With LAK on r2SCAN geometries, we obtain for an O atom (bonded to 1 Ga and 2 Zn; 1.69 Å from the defect) at interstitial H (charge +1; as a hydroxyl; nearest metals Zn at 2.2 Å, Zn at 2.5 Å, Ga at 2.7 Å, Zn at 2.7 Å and Ga at 2.8 Å) in amorphous gallium-zinc oxide (1:1 Ga:Zn) (remark: such values missed their lab check; a learned potential made the glass; includes a lasting rearrangement of the glass) a ¹⁷O quadrupole coupling C_Q (eQV_zz/h) of -4.00 MHz.